Simulation summary

a free-standing (-111) film of 6 cation layers cut from monoclinic (P21/c) Hf0.5Zr0.5O2, Hf and Zr in alternate planes, bare, doped with 2 Lu for Hf and 1 O vacancy per 44 Å² cell, dopants in the outermost cation layer / PBEsol on r²SCAN+rVV10 geometries (remark: the same calculation in r2SCAN+rVV10 missed its lab check) / segregation energy from the film's middle (negative if favorable): -0.791 eV per Lu